Simulation summary

[Zr(NH3)(OH)4(H2O)] in aqueous solution, six-coordinate, distorted octahedral, singlet spin state
functional: ωB97M-V/SMD//B3LYP-D4 with no outer waters
Zr partial atomic charge (IAO): 1.68 e
intrinsic atomic orbital charge on the ammonia ligand: 0.18 e
IAO charge on the water ligand: 0.15 e
average OH ligand charge (IAO): -0.50 e
charge of the most positive hydrogen atom in the intrinsic atomic orbital basis: 0.432 e

[Zr(C3H2O4)(OH)2(H2O)3] in aqueous solution, distorted pentagonal bipyramidal, singlet, ligand bound by 2 carboxyl O; ligand, in any protonation state: malonate
functional: ωB97M-V/SMD//B3LYP-D4 with no outer waters
Zr partial atomic charge (IAO): 1.74 e
intrinsic atomic orbital charge on the malonate ligand: -1.33 e
mean q_IAO per H₂O ligand: 0.17 e
average OH ligand charge (IAO): -0.47 e
charge of the most positive hydrogen atom in the intrinsic atomic orbital basis: 0.441 e

aqueous [Zr(C2F3O2)(OH)3(H2O)2], distorted octahedral, singlet, ligand bound by 1 carboxyl O; ligand, in any protonation state: trifluoroacetate
functional: ωB97M-V/SMD//B3LYP-D4 with no outer waters
Zr partial atomic charge (IAO): 1.73 e
intrinsic atomic orbital charge on the trifluoroacetate ligand: -0.67 e
mean q_IAO per H₂O ligand: 0.15 e
average OH ligand charge (IAO): -0.45 e
charge of the most positive hydrogen atom in the intrinsic atomic orbital basis: 0.439 e

[ZrF(OH)4(H2O)]- (solvent: water), six-coordinate, distorted octahedral, singlet spin state
functional: ωB97M-V/SMD//B3LYP-D4 with no outer waters
Zr partial atomic charge (IAO): 1.71 e
F ligand charge (IAO): -0.65 e
average OH ligand charge (IAO): -0.55 e
IAO charge on the water ligand: 0.14 e
charge of the most positive hydrogen atom in the intrinsic atomic orbital basis: 0.429 e